- Bi<sub>3</sub>InSe<sub>6</sub> (bismuth indium selenide) (R3m): AMSET without the carriers' screening of phonons (r²SCAN's bands fitted to HSE06's, with spin-orbit coupling) fraction of hole scattering due to polar phonons in the pure crystal at 600 K 92 %, p-type power factor anisotropy at 600 K (AMSET, best-axis peak over worst-axis value at the same doping) 10.1, maximum p-type power factor along the best axis at 600 K from AMSET 3.3 μW/(cm K²), σ (p = 10¹⁹ cm⁻³, 600 K, AMSET) 78 S/cm, AMSET-calculated mobility at 600 K for a hole concentration of 10¹⁹ cm⁻³ 45 cm²/Vs
- intermetallic TaAl<sub>2</sub> (I4<sub>1</sub>/amd), spin-orbit: if heavy: Ziman's formula (on r²SCAN's electron-phonon coupling, with PBEsol's spin-orbit correction) temperature coefficient of the phonon-limited resistivity at 300 K (r2SCAN, with any spin-orbit correction) 0.373 % per K
- intermetallic Fe<sub>2</sub>Co<sub>3</sub>Ga (P-3m1): r²SCAN, from the optical spectrum conduction-electron plasma energy 5.50 eV
- antiperovskite Ti3TlN: r2SCAN meta-GGA maximum on-site magnetic moment 0.49 Bohr magnetons, μ<sub>0M</sub> 0.00 T, magnitude of the spin polarisation P at the Fermi energy 0.00 %, magnetic energy difference ΔE = E<sub>other</sub> − E<sub>FM</sub> (lowest-energy other order) -14 meV per magnetic atom
- Ca<sub>3</sub>ScSi<sub>8</sub> (calcium scandium silicide) (P-4m2): r2SCAN meta-GGA cell volume per atom 19.8 Å³/atom
- K<sub>2</sub>NiP<sub>2</sub> (potassium nickel phosphide) (Cmcm): r2SCAN meta-GGA mass per unit volume 2.71 g/cm^3, formation energy with respect to competing phases -35 meV per atom, cohesive energy 3.21 eV atom⁻¹
- Ca<sub>2</sub>PtN<sub>2</sub> (calcium platinum nitride) (I4/mmm): TASK TASK-calculated energy separation between the lowest direct gap and the fundamental gap 0.18 eV
- Cd<sub>2</sub>ZnS<sub>3</sub> (cadmium zinc sulfide) (Imm2): PBEsol, with HSE06's band energies (remark: not converged) hole mobility along the highest-mobility axis (full matrix elements) 43 cm²/Vs
- LiIn<sub>5</sub>S<sub>8</sub> (lithium indium sulfide) (F-43m): HSE06 hybrid DFT formation energy from the elements -0.80 eV atom⁻¹
- Ga4TiO8 (C2/m): r²SCANh (remark: without LO-TO splitting) highest optical phonon frequency at Γ 821 1/cm
- HgSn3SbP (P21/m): r²SCAN+rVV10 computed bandgap energy 0.00 eV
- intermetallic Zr<sub>3</sub>VFe<sub>8</sub> (R3m): r²SCAN+DMFT at 600 K with a fixed double counting change in resistivity ρ on lowering the assumed scattering rate from Γ to Γ/10 18 %, DMFT-calculated S²/ρ in the PM phase at 600 K 0.0 μW/(cm K²), paramagnetic-state electron thermal conductivity at 600 K from dynamical mean-field theory 14.6 W/m-K